Computed values

| Formula | Symmetry | System | Theory | Remark | Result |
|---|---|---|---|---|---|
| Zn7Ir3 | No. 12 | (010) slab, d_slab = 7.7 Å | r2SCAN | - | calculated band gap 0.0 eV |
| Zr2AgZn6 | P6/mmm | (11-20) surface, 7.6 Å film | r2SCAN | - | surface energy 1.5 J/m² |
| SnHgLi2Te4 | No. 121 | Au_{Hg}, 1 out of 4 | r2SCAN | - | lattice constant a 6.341 Å; lattice constant c 12.97 Å; mean distance from the doped site to its 4 nearest neighbours 2.747 Å; change in volume per atom -1.113 % |
| ordered Cd0.25Zn0.75S0.75Se0.25 | No. 156 | Cd_{Zn}^0 (next to 1 S and 3 Se), 32-atom supercell | TASK | - | calculated widest gap near the Fermi level 2.810 eV; calculated gap between filled and empty levels 2.810 eV |
| SrCa5S6 | C2/m | (010) surface, 6.0 Å film | rev-vdW-DF2 | - | electron affinity 3.1 eV |
| ordered MgS0.25Te0.75 | No. 25 | Cl_{S}, 1 out of 4 | PBEsol | - | substitution energy 1.2 eV |
| In3AlAs4 | Cm | Fe substituting for Al (site 2 of 2), 1 in 6 | r2SCAN | - | substitution energy 1.9 eV |
| CsF2 | - | (001) thin film, thickness ~11 Å, Cl replacing the outermost F atoms | r2SCAN | doubtful: the average over energy may be far from the value at the Fermi level itself, and can even change the other way | density of states within about 0.2 eV of the Fermi level 1.707 states/eV per atom |